Computed values

* hydroxylated α-cristobalite SiO<sub>2</sub>(101) (single silanols, 4.9 OH/nm²), band of the Si-O stretch of O bonded to Hf and Si (mixed with the Hf-O stretch of O bonded to Hf and Si; the higher in wavenumber of 2 such; one mode per cell) at the reacting site after the step Hf-O-H* + SiMe3(NMe2) → Hf-O-SiMe3* + HNMe2 (earlier: HfCl4 binds at O-H and loses Cl as HCl, then H2O replaces the grafted group's Cl with OH, releasing HCl (three times)), 1.6 nm² per periodic cell: GGA-PBEsol (remark: another conformer than in r2SCAN+rVV10; the product may have lower forms) average length of the stretching bonds 1.621 Å